Calculated properties

| compound | space group | functional | remark | theoretical band gap with spin-orbit coupling [eV] |
|---|---|---|---|---|
| Hg3TeSe2 | Cc | HSE06 | - | 0.00 |
| TaCuAu | P-6m2 | r2SCAN | - | 0.00 |
| strontium platinum silicide (SrPtSi3) | I4mm | r2SCAN | - | 0.00 |
| Sc-Hf-Al compound ScHfAl2 | P4/mmm | r2SCAN | - | 0.00 |
| Sc2IO6 | P42/mnm | HSE06 | - | 0.00 |
| Ti-Ru-Au compound Ti5Ru4Au | P4/mmm | r2SCAN | - | 0.00 |
| GaSi2Te6 | C2/c | HSE06 | - | 0.00 |
| Pt2SnTe3 | P-3m1 | HSE06 | - | 0.00 |
| Ho-Pd-Tl compound HoPdTl | P-62m | r2SCAN | 4f levels left out | 0.00 |
| Mo-Ni-Pt compound Mo2Ni5Pt5 | C2/m | r2SCAN | - | 0.00 |
| potassium lead neptunium sulfide (K3PbNp3S8) | R-3m | r²SCAN+rVV10 | - | 0.00 |
| Nb3AsTe3 | P63/m | HSE06 | - | 0.00 |
| Ti-Ta-Sn compound Ti12TaSn3 | Pmmm | r2SCAN | - | 0.00 |
| Y-Ir-Al compound YIr2Al2 | I4/mmm | r2SCAN | - | 0.00 |
| Y8NiTe4Se3 | R-3m | HSE06 | - | 0.00 |
| Mg-Sn-Bi compound Mg2Sn2Bi | P21/m | HSE06 | - | 0.00 |
| LaYIr2Ga4 | Amm2 | r2SCAN | - | 0.00 |
| barium gold antimonide (Ba2Au2Sb) | C2/m | r²SCAN+rVV10 | - | 0.00 |
| Pt2NbGe | Pmma | r2SCAN | - | 0.00 |
| Mg-Pt-Ag compound MgPt2Ag | I4/mmm | r2SCAN | - | 0.00 |
| Ni3PtGa4 | R3 | r2SCAN | - | 0.00 |
| bismuth antimonide (Bi7Sb5) | Cm | HSE06 | - | 0.00 |
| Rb4Sm3NpS8 | R-3m | r²SCAN+rVV10 | 4f levels left out | 0.73 |
| IrPt5Zn6 | P2/m | r2SCAN | - | 0.00 |